Simulation summary

Q: What does r²SCAN give for BaZrO<sub>2</sub>F<sub>2</sub> (space group Cmc2<sub>1</sub>, #36)?
A: The calculated density is 5.19 g/cc, the formation energy with respect to competing phases is 86 meV per atom and the cohesive energy is 6.40 eV per atom.